First-principles data

Formula; Symmetry; Case; Theory; Remark; Result
barium thulium oxide (BaTm2O4); Cmcm; -; r²SCAN; -; "a-axis lattice thermal conductivity at 300 K (r2SCAN, phonon BTE) 10.32 W/(m·K); b-axis lattice thermal conductivity at 300 K from the Boltzmann transport equation with r2SCAN 6.44 W/(m·K); κL,c(300 K) from DFT (r2SCAN) + phonon BTE 6.18 W/(m·K); κ-weighted median phonon MFP (r2SCAN, BTE, 300 K) 27.9 nm; isotopically pure average lattice thermal conductivity at 300 K (r2SCAN, BTE) 7.66 W/(m·K); 4ph scattering rate Γ_4ph normalised by the total rate for heat-carrying modes at 300 K (BTE with r2SCAN force constants) 6.5 %"
nickel indium tin selenide (Ni3InSnSe2); R-3m; -; r²SCAN+rVV10; -; atomic volume 16.8 Å³ per atom
NdSb3Te6; P2_1/m; -; an independent-particle absorption spectrum (r²SCAN, shifted to HSE06's gap); 4f levels left out; "calculated offset of the absorption edge above Eg 0.24 eV; birefringence (λ = 589 nm) 0.437; optical constant n at 589 nm 4.98"
CrCu6O8Cl; Fm-3m; -; r²SCAN+U; the magnetic order is undecided; "maximum local magnetic moment 2.10 Bohr magnetons; saturation magnetisation μ_0M_s 0.19 T; spin polarization ratio at the Fermi energy (absolute value) 50 %; energy gain of the FM state over the most stable alternative spin configuration -8 meV per magnetic atom"
LaBi; Fm-3m; (100) surface; r²SCAN; -; workfunction 3.77 eV
VMnP; Pnma; -; r²SCAN; -; ΔEf -0.75 eV/atom
platinum germanide (Pt5Ge); C2/m; -; r²SCAN; -; "density 18.85 g/cm3; formation energy ΔEcp relative to the most competing phases 81 meV atom⁻¹; cohesive energy of the solid 5.51 eV/atom; Fermi-level density of states 0.70 per eV per atom"
yttrium ruthenium aluminum silicide (Y3RuAl3Si2); P-62m; -; r²SCAN with the coupling to phonons; -; Sommerfeld constant from r2SCAN with any spin-orbit coupling correction included 8.00 mJ/(mol K²)
Ga4HgSb4Te (11-20) surface; R3m; -; r²SCAN; -; ionisation energy 4.84 eV
Cr2SiO5; I4_1/amd; temperature: 300; r²SCAN; without scattering by spins; "largest principal value of the r2SCAN BTE lattice thermal conductivity tensor at 300 K 34.66 W/(m·K); isotopically pure average lattice thermal conductivity at 300 K (r2SCAN, BTE) 28.54 W/(m·K); a-axis lattice thermal conductivity at 300 K (r2SCAN, phonon BTE) 34.66 W/(m·K); b-axis lattice thermal conductivity at 300 K from the Boltzmann transport equation with r2SCAN 34.66 W/(m·K); κL,c(300 K) from DFT (r2SCAN) + phonon BTE 15.57 W/(m·K)"
Gd2W2O9; P21/c; -; HSE; -; calculated band-gap energy 4.74 eV
scandium cobalt aluminum silicide (Sc2CoAl4Si2); I4/mmm; -; anisotropic Eliashberg theory in r²SCAN; -; r2SCAN superconducting critical temperature from the anisotropic Eliashberg equations with any spin–orbit coupling (SOC) correction applied 0.0 K
stannite InZn2CuS4; -; -; r²SCAN; -; atomic volume 20.4 Å³ per atom
silver cadmium aluminum sulfide (AgCd2AlS4); I-42m; -; HSE; -; "phonon thermal conductivity in the direction of highest conductivity at 300 K from HSE06 Boltzmann transport calculations 2.95 W/(m·K); HSE06 gain in phonon thermal conductivity at 300 K on removing isotope scattering 0.5 %"
Li2GeS3; Cmc21; -; derived from AMSET without the carriers' screening of phonons (r²SCAN's bands fitted to HSE06's, with spin-orbit coupling), and from the phonons' Boltzmann equation (r²SCAN); -; n-type zT_max at 600 K with κ_lat extrapolated from 300 K 0.097
lithium nickel titanium oxide (Li4Ni3Ti5O16); P2/m; -; r²SCAN+U; -; "density 4.04 g/cm3; formation energy ΔEcp relative to the most competing phases 19 meV atom⁻¹"